Computed values

Task: estimate the r2SCAN on HSE06 geometries result for the C_O defect in monoclinic ZrO2 (charge +2, spin 1, on the O site with 3 Zr at a mean 2.09 Å, about C1 symmetry, nucleus: Zr with 6 O at 2.09 to 2.26 Å and 1 C at 2.37 Å, 2.37 Å from the atom with the most spin) (remark: this charge is never the stable one; the ground state is unsure; the isotropic part is numerically unsure by about 3 MHz; the isotropic part lacks core polarization; in a test radical the isotropic part was over 25% off the all-electron value).
Answer: isotropic ⁹¹Zr HFCC -32.6 MHz

Task: estimate the HSE result for the Cu_Hf defect in ordered Hf0.5Zr0.5O2 in Pc, no. 7 (polar orthorhombic phase, Hf and Zr in alternate (001) planes, charge +2, spin 3/2, about C1 symmetry, nucleus: Zr with 7 O at 2.02 to 2.27 Å, 4.8 Å from the atom with the most spin) (remark: hardly checked against measurements for such a metal; a lower, rearranged state exists; the isotropic part is numerically unsure by about 3 MHz; the isotropic part lacks core polarization).
Answer: isotropic ⁹¹Zr HFCC 4.60 MHz

Task: estimate the PBEsol on HSE06 geometries result for the V_Zr defect in zircon (ZrSiO4) (charge -3, spin 1/2, about Cs symmetry, nucleus: Zr with 8 O at 2.10 to 2.31 Å, 4.22 Å from the atom with the most spin) (remark: this charge is never the stable one; the state is in doubt; the isotropic part is numerically unsure by about 3 MHz; the isotropic part lacks core polarization).
Answer: isotropic ⁹¹Zr HFCC 1.06 MHz